Computed values

Within PBEsol, at the ground state's structure, SrCa(CO₃)₂ (Pmc2₁, no. 26) is found to have an estimated energy separation from the Ce³⁺ 5d state to the conduction band minimum of 1.53 eV.
Within r2SCAN meta-GGA, Li₂Pt₃P (P4₃32, no. 212) is found to have a ρ_calc of 11.60 g/cm³, an energy relative to the most stable decomposition products of -85 meV atom⁻¹, a cohesive energy of the solid of 4.68 eV/atom and a density of states at the Fermi energy of 0.22 per eV per atom.
Within r2SCAN meta-GGA, KMn₂Fe₈GaAs₄ (P4/m, no. 83) is found to have a heat of formation of -0.17 eV/atom.
Within HSE06 hybrid DFT, Mg₂PaN₃ (C2/m, no. 12) is found to have a calculated band gap Eg of 3.16 eV.
KTa4C2N4 (P21/m) was studied in r2SCAN meta-GGA, where its shear modulus equals 48 GPa and its elastic modulus (E) equals 125 GPa.
Within r2SCAN+rVV10, Pt₃Ag₂Au₄ (P3̄m1, no. 164) is found to have a heat of formation of -0.03 eV/atom.
Ta2Sb (P4/nmm) was studied in r2SCAN+rVV10, where its heat of formation equals -0.12 eV/atom.
GeSi2O6 (Pnma) was studied in r2SCAN meta-GGA, where its cell volume per atom equals 8.5 A^3/atom.